Calculated properties

Formula	Case	Functional	Remark	Result
bare C54-TiSi2(001)	reaction MoO2Cl2 → MoOCl2* + O* at a full inhibitor layer of pyridine (bound by pyridine → C5H4N* + H*; 3.8 per nm²), 1.57 nm² cell	r2SCAN+rVV10	not checked against measurements; a lower path may exist; the slab has a lower form; the top may be a constrained point on the way into the layer	energy of the transition state with respect to the separated reactants -1.14 eV; change in transition-state energy on inhibition, inhibited minus uninhibited, most favourable site on each surface 4.19 eV
2H-stacked MoTe2 (P63/mmc) in which tantalum substitutes for 3.12% of the molybdenum atoms (impurity density 4.1×10²⁰ cm⁻³)	bulk layered host at its undoped r2SCAN+rVV10 lattice constants, regularly spaced neutral dopants, without spin-orbit effects	TASK on r2SCAN+rVV10 geometries	not checked against measurements	energy of the conduction valley at K relative to the band edge (undoped host) 0.027 eV; change on doping in the energy of the conduction valley at K relative to the band edge 0.006 eV; depth of the valence valley at K below the valence band edge (undoped host) 0.038 eV; change on doping in the depth of the valence valley at K below the valence band edge -0.026 eV
individual Sb atom on a free-standing graphene membrane with one C vacancy, its 3 undercoordinated neighbours replaced by N	-	r2SCAN+rVV10	not checked against measurements; assumes that the spin changes freely	ΔE‡ for passage through the sheet, relative to the landing site 4.54 eV
one Mo atom on free-standing monolayer 1H-MoSe2 with one Mo vacancy	adsorption configuration, supercell of 80 atoms excluding the adatom	r2SCAN+rVV10	-	highest occupied level relative to vacuum on the atom side -5.00 eV; bottom empty electronic level, measured from the vacuum level on the side where the atom sits -4.44 eV
a rearranged form of amorphous InGaZnO4 with OH, after adsorbing 1.7 HF per nm²	1.16 nm² cell	HSE06//r2SCAN+rVV10	a rebuilt layer, which a real surface needn't reach; one patch of a glass that a learned potential made	E_VBM − E_vac for the upper half of the slab -7.45 eV; LUMO level of the upper half of the slab relative to vacuum -3.94 eV
*CH2C(O)CHC(CH2)O → *CH2C(O)CHC(CH)O + *H on Rh(111) predosed with nitrogen to 4.0 atoms nm⁻²	simulation cell of 1.01 nm² in the surface plane	harmonic transition-state theory on r2SCAN+rVV10//rev-vdW-DF2	the same calculation in rev-vdW-DF2 missed its lab check on clean surfaces' barriers; the slab's lower magnetic state isn't used	decadic logarithm of the forward rate coefficient in s⁻¹ at 200 °C 0.5; decadic logarithm of the forward rate coefficient in s⁻¹ at 300 °C 2.8; decadic logarithm of the forward rate coefficient in s⁻¹ at 400 °C 4.5; 300 °C reverse rate constant per site at unit coverages, log10(k/s⁻¹) 9.5
Ni vacancy on Ni/Si-terminated fluorite NiSi2(331)	most stable termination, unreconstructed	GGA-PBEsol	not checked against measurements; its lowest form is Si vacancy plus Si on Ni's site; which defect holds an off-stoichiometry is unsure; this ideal face wouldn't be stable in equilibrium	E_form^eff (T = 300 °C, vs. bulk crystal at exact stoichiometry) 0.19 eV
baddeleyite-type HfO2	point defect As_{O}, O site with 3 Hf ligands, mean bond length 2.08 Å, net spin moment 0 μB when the charge is +3 and 1 μB when it is +2, metastable geometry at charge +3	HSE	it has rearranged away from the named sites; one charge is never the lowest (negative U); such values missed their lab check	spectral width of the emission at T = 0 K (e⁻ capture, initial q = +3) 0.45 eV
H3O⁺-assisted Si–O bond scission by HF in the aluminum silicate cluster Si(OH)3-OAl(OH)2(H2O) in water	3 extra explicit H2O, [preassociated etchant] = 1 M, associative mechanism	PBE0-D3(BJ)/SMD//B3LYP-D4	this method missed its lab check; the metal has fewer neighbors than in many solids, so may react far more easily than its film; the metal may hold too few waters; forms with a further bridge, which can be much lower, were left out	free energy of activation ΔG_act (25 °C, max. rise from reactants or any prior minimum) 55.1 kJ mol⁻¹; base-10 logarithm of the per-bond Eyring rate in s⁻¹ at 25 °C and a pre-associated etchant concentration of 1 mol L⁻¹ 3.1
amorphous Si3N4 with surface densities of 4.3 NH2 and 4.3 NH per nm²	reaction N-H* + MoCl5 → N-MoCl4* + HCl at a full inhibitor layer of butylamine (bound by BuNH2 → C4H11N*; 1.7 per nm²), lateral cell area: 1.16 nm²	r2SCAN+rVV10	not checked against measurements; an unconfirmed saddle; its edge-sharing tetrahedra may be unusually reactive; one patch of a glass that a learned potential made; the slab has a lower form	energy of the transition state with respect to the separated reactants -1.82 eV; ETS − EIS, with the adsorbed state as initial state (IS) 0.64 eV; change in transition-state energy on inhibition, inhibited minus uninhibited, most favourable site on each surface -0.82 eV
gas-phase ion-pair formation e⁻ + InMe(NH3) → InMe⁻ + NH3⁺ + e⁻	-	CCSD(T)//ωB97X-D3(BJ)	not checked against measurements	thermodynamic threshold (T = 0 K) 10.29 eV
TiN(111)/Hf0.5Zr0.5O2 (orthorhombic)/TiN(111) + 5.6 O/nm²	added F atom (bonded to 2 Hf at 2.13 to 2.17 Å and 1 Ti at 2.20 Å; 2.0 Å into the orthorhombic Hf0.5Zr0.5O2 from the electrode's outer plane that the polarization points towards) at F on O's site (2.0 Å into the orthorhombic Hf0.5Zr0.5O2 from the electrode's outer plane that the polarization points towards) in a stack	PBEsol ΔSCF on r2SCAN geometries	atoms' shifts narrowly missed their lab check; one small model of the interface; the oxide has a head-to-head domain wall; the oxide's binding energies are probably too high	F 1s core-level binding energy referenced to EF and calibrated against one experimental peak 686.10 eV